Calculated properties

crystal; system; functional; remark; result
amorphous organosilicate dielectric (SiCOH) with a CH2 bridge fraction of 0.25 (model composition Si32C16O48H32); reaction Si-O + NH3 → Si-NH2 + H-O of one molecule with one Si-O bond, product structure from scission of a representative 1.62 Å bond in a 136° Si–O–Si bridge, target Si originally bound to 4 O, departing O to 2 Si; r²SCAN+rVV10; the glass is a bond-switching model; "d(Si–O) between the attacked and leaving atoms 2.22 Å; Si–N distance (attacked atom to the molecule's N) 1.71 Å; d(N_molecule–H_transferred) 3.29 Å; d(O_leaving–H_transferred) 0.98 Å"
gas-phase dissociative electron attachment e⁻ + Hf(NH2)(NMe2)2 → Hf(NMe2)2 + NH2⁻; -; r²SCAN-D4//ωB97X-D3(BJ); not checked against measurements; thermodynamic energy threshold E_thr at 0 K 3.99 eV
amorphous In-Zn oxide (In:Zn = 1:3); "O atom (bonded to 1 In and 3 Zn; 3.61 Å from the defect) (the higher in coupling of 2 such) at an O vacancy holding two H (charge +2; as one H on metal and a hydroxyl; the missing O was bonded to 1 In and 3 Zn; nearest metals Zn at 2.0 Å, Zn at 2.3 Å, Zn at 2.4 Å, In at 2.4 Å and Zn at 3.2 Å)"; LAK on r²SCAN geometries; "such values missed their lab check; a learned potential made the glass; the sign means little, as η is near 1"; oxygen-17 quadrupolar coupling C_Q -1.14 MHz
aqueous cleavage of the Si-O bond of SiF2-O in the ring SiF2O(SiH2O) (a cluster model of strained SiO2) by acid hydrolysis with H3O⁺; 1 M etchant, 3 more waters treated explicitly, associative channel; r²SCAN-D4/SMD//B3LYP-D4; "this method missed its lab check; the change with temperature is unreliable; rough, as its top isn't a saddle; probably too high, as the hydronium must stay beside the bond"; "per-bond log10 TST rate (rate in s⁻¹) for 1 M etchant at T = 80 °C 6.4; per-bond log10 TST rate (rate in s⁻¹) for 1 M etchant at T = 160 °C 6.0"